Computed values

Compound; System; Theory; Remark; Result
amorphous In-Ga oxide (In:Ga = 3:1); "O atom (of a hydroxyl; neighbours In at 2.29 Å (which has 6 O), In at 2.40 Å (6 O), In at 2.44 Å (6 O); H at 0.981 Å; 0.98 Å from the defect) at interstitial H (charge +1; as a hydroxyl; nearest metals In at 2.5 Å, In at 2.7 Å, In at 2.9 Å, In at 3.2 Å and In at 3.3 Å), 1 eV broadening, energy scale calibrated to ZnO's measured peak"; r2SCAN with half a core hole; "not checked against measurements; a learned potential made the glass"; "oxygen K-edge photoabsorption cross section at peak 1 of 2 0.80 Mb; O K-edge XAS peak cross-section (peak 2 of 2) 1.68 Mb"
zircon-type ZrSiO4; vacant O site complexed with a La dopant on a Zr site, charge -2, spin 1/2, about Cs symmetry, nucleus: Zr with 7 O at 2.13 to 2.32 Å, with the most spin; DD-PBE0 on HSE06 geometries; "hardly checked against measurements for such a metal; much of the isotropic part may be the PAW potential's error; the isotropic part is numerically unsure by about 3 MHz; the orbital term is left out, and may be large; the isotropic part lacks core polarization"; isotropic hyperfine parameter a for zirconium-91 10.8 MHz
the reaction Mo(Cp)* + H* → Mo* + CpH* on Si-terminated Mo5Si3(110); -; RPBE//rev-vdW-DF2; this method puts whole depositions too far uphill; ΔE_rxn (species adsorbed separately) 2.42 eV
isolated Cr adatom at a close-packed step edge of Al(100); -; transition-state theory on RPBE with r2SCAN+rVV10's prefactor; the same calculation in r2SCAN+rVV10 missed its lab check on barriers; "step-edge diffusion hop rate per path along the lower side of the step at 25 °C 1e+07 s⁻¹; step-edge diffusion hop rate per path along the lower side of the step at 100 °C 1.3e+08 s⁻¹; step-edge diffusion hop rate per path along the lower side of the step at 250 °C 2.5e+09 s⁻¹; step-edge diffusion hop rate per path along the lower side of the step at 400 °C 1.3e+10 s⁻¹"
elementary step RhF6* → RhF5* + F* on Al-covered Rh(111) with 11.9 preadsorbed Al atoms per nm²; periodic surface cell of 1.01 square nanometres; harmonic transition-state theory on r2SCAN+rVV10//rev-vdW-DF2; "the same calculation in rev-vdW-DF2 missed its lab check on clean surfaces' barriers; it may split as it lands; the search may have missed a lower arrangement of the layer; the slab's lower magnetic state isn't used; may be too fast, as any rise to the separated fragments isn't counted; further bonds break past the saddle"; "log10 of the rate constant of the forward reaction in s⁻¹ at 200 °C 11.6; log10 of the rate constant of the forward reaction in s⁻¹ at 300 °C 11.7; log10 of the rate constant of the forward reaction in s⁻¹ at 400 °C 11.8"
the reaction Pt(CH3)3(Cp)* + H* → Pt(CH3)2(Cp)* + CH4* on Pt(111); -; harmonic transition-state theory on RPBE//rev-vdW-DF2; an adsorbate's ring lies on the surface, and has nearly left its metal; log10 of the reverse reaction rate per site in s⁻¹ at unit coverages and 300 °C -13.7
zinc-doped AlAs (F-43m) with a dopant concentration of 6.8×10²⁰ atoms/cm³ (3.12% of the aluminum replaced); periodically repeated neutral dopants, lattice constants fixed at the undoped r2SCAN values, no SOC; TASK on r2SCAN geometries; not checked against measurements; depth of the Fermi level below the VBM (pristine host, same hole density, compensating jellium) 0.144 eV
initially bare W(110), after adding 7.1 Cl per nm²; one impact of a neutral 25 eV Ar atom, incident along the normal, on a line that passes 1.48 Å from Cl 1.9 Å above the top and 0.57 Å from W at the top, slab at 0 K, depths below the host's highest atom, negative above it; r2SCAN molecular dynamics; one trajectory, not a mean; "projectile kinetic energy at 44 fs 5.95 eV; projectile kinetic energy at 70.7 fs 4.60 eV; projectile kinetic energy at 95.7 fs 6.15 eV; projectile kinetic energy at 119.5 fs 6.23 eV; projectile kinetic energy at 143.2 fs 6.22 eV"
bare Mo(110); "band of the symmetric Mo-N stretch of NH bonded to two Mo and N (mixed with the skeletal bend at NH bonded to two Mo and N; one mode per cell) at the reacting site after the step N2H4 → NHNH2* + H* (N2H4 dissociates at a bond to H), 1.1 nm² cell"; r2SCAN+rVV10; "not checked against measurements; the product may have lower forms"; surface-normal component of the infrared intensity per cell 0.3 km/mol
Ga2O3 in the amorphous phase; "O atom (bonded to 3 Ga; 2.80 Å from the defect) at an O vacancy holding two H (charge 0; as two H on metals; the missing O was bonded to 3 Ga; nearest metals Ga at 1.9 Å, Ga at 2.2 Å, Ga at 2.6 Å, Ga at 2.7 Å and Ga at 2.9 Å)"; HSE06 on r2SCAN geometries; "such values missed their lab check; a learned potential made the glass"; ¹⁷O NMR quadrupolar coupling parameter C_Q 4.95 MHz
the gas-phase oxidative addition Rh(CH2CHCH2)(CO) + SiHCl3 → RhH(CH2CHCH2)(SiCl3)(CO); -; CCSD(T)//ωB97X-D3(BJ); "the same calculation in ωB97M-V missed its lab check on transition metals' reaction enthalpies; the bond is only partly broken in the product"; H(products) − H(reactants) at 298 K -160.5 kJ/mol
vacuum-separated ZrO2 (010) slab containing 6 cation planes and constructed from the non-centrosymmetric orthorhombic structure (space group Pca2_1); polarization along c, HF adsorbed on both sides, 2 per side per 27 Å² surface cell; LDA on r2SCAN+rVV10 geometries; "not checked against measurements; sensitive to the arrangement of H"; abs(E_vac(top face) − E_vac(bottom face)) 0.00 eV
Si(111):H (1 H per top Si); "etch step (*Si)SiI3 + HI(g) → *SiH + SiI4(g) (HI breaking the last Si-Si back bond; once the site has reacted with 2 HI), lateral cell size: 1.15 nm²"; r2SCAN+rVV10; -; ZPE correction to E_ads (before reaction) 0.02 eV
Ge dangling bond back-bonded to three Ge atoms near the GeO2/Ge(110) interface; 0.9 Å deep in Ge, measured from interface 1; HSE06; "one site in one model; shallow levels aren't counted"; "most stable defect charge state with the Fermi energy at the top of the germanium valence band 0.00 e; stable charge state at the Ge CBM -1 e"
non-crystalline In-Zn oxide of metal composition In:Zn = 1:3; "O atom (bonded to 4 Zn; 3.72 Å from the defect) at an O vacancy with one H 2.2 Å away (charge -1; as H on metal; the missing O was bonded to 1 In and 3 Zn; the metals nearest to the vacant site are Zn at 1.6 Å, In at 1.9 Å, Zn at 2.1 Å, Zn at 2.2 Å and Zn at 3.2 Å)"; LAK on r2SCAN geometries; "such values missed their lab check; a learned potential made the glass; the structure isn't a minimum in HSE06; it may ionize in a larger cell; metals trap two of the electrons, and in HSE06 such forms are almost never as stable as charge +1"; ¹⁷O NMR quadrupolar coupling parameter C_Q 1.29 MHz
α-quartz SiO2(10-10) with 7.6 vicinal silanols per nm², after adsorbing 4.6 HF per nm²; 1.31 nm² cell; r2SCAN+rVV10; -; "Q_Bader (mean, before modification) of surface Si that ends up bonded to 1 added F 3.36 e; mean QTAIM (Bader) atomic charge of surface Si in the modified surface, 1 added F attached 3.37 e; average initial length of the Si–O back bonds left unbroken by the modification, for surface Si atoms that bond to 1 added F 1.616 Å; mean d(Si–O) of intact back bonds, post-modification, surface Si with 1 added F 1.606 Å"